Simulation summary

Compound; Symmetry; System; experiment; Method; Remark; Result
TaWMo; Fmm2; (110) surface, 6.6 Å film; -; PBE; -; density of states N(E) averaged over approximately E_F ± 0.2 eV 1.128 states/eV per atom
In₂Al₃PAs₄; Imm2; -; -; PBEsol; -; effective mass of electrons 0.08 mₑ
half-Heusler YAuSn; F-43m; neutral Au vacancy, 24-atom cell, from the pure elements; -; PBEsol; -; formation energy 1.92 eV
CdZnSnO₄; Pmma; -; -; PBE; -; formation energy from the elements -1.40 eV atom⁻¹
PdNi₂; P3̄m1; -; -; PBEsol; -; min. optical phonon freq. at Γ (imag. as negative) 98.91 cm^-1
MgCdSSe; P3m1; Cu at the Mg position (Cu_Mg), 1 in every 9 substituted; -; PBEsol; -; "lattice parameter along the a axis 4.147 angstrom; length of lattice vector c 6.745 angstrom; average nearest-neighbor distance at the 4-coordinate dopant site 2.376 angstrom; ΔV_atom/V_atom -1.243 %"
BiSbTa2Se8; -; sheet; -; WC; doubtful: it includes the strain energy of another functional's geometry; ΔE_mix vs. isostructural 2D SbTaSe₄ and 2D BiTaSe₄ 0.167 meV atom⁻¹
zinc-blende HgSe(110) surface; -; film thickness 11.1 Å; bulk HgSe (F-43m): band gap 0.0 eV (zero-gap material); PBEsol; -; computed smallest direct gap 0.254 eV
O'3-NaNiO2; C2/m; (100) surface, 10.0 Å film; -; HSE03; doubtful: this k-mesh is coarse for a metal; EA 5.34 eV
InGa₃Se₂S₂; P3m1; neutral Ga on the Se site (Ga_Se) (site 1 of 2), calculated in a cell of 32 atoms; -; PBE+D3(BJ); doubtful: the moment doesn't fit the electron count, so bands are partly filled on this k-mesh; "total spin moment m_s of the cell 0.730 μ_B; highest spin magnetic moment among all atomic sites 0.137 μ_B"
orthorhombic Ni₂Si(100) surface; -; film thickness 7.5 Å; -; r2SCAN; -; density of states N(E) averaged over approximately E_F ± 0.2 eV 0.613 states/eV per atom
ε-Au₃In(100) surface; -; film thickness 9.4 Å; -; WC; doubtful: it includes the strain energy of another functional's geometry; surface energy γ 0.77 J m-2
tetragonal LaC2; I4/mmm; (110) surface, 11.0 Å film; -; r2SCAN; -; "mean NN distance 1.741 angstrom; slab thickness between the outermost nuclei 8.459 angstrom; minimum distance between any two atoms 1.284 angstrom"
WMoS₂Te₂; Cm; two-dimensional structure, 2L; -; HSE06@PBE; -; EA 3.52 eV
Ta₂NbIr(110) surface; Fm3̄m; film thickness 4.5 Å; -; r2SCAN; -; "mean NN distance 2.645 angstrom; slab thickness between the outermost nuclei 2.376 angstrom; minimum distance between any two atoms 2.621 angstrom"
H₂CdO₂; P3̄m1; P at the O position (P_O), at a (0001) biaxial strain of -1.6% (ordered structure's axes), site fraction 1/12; -; PBE+D3(BJ); -; total spin moment m_s of the cell 0.999 μ_B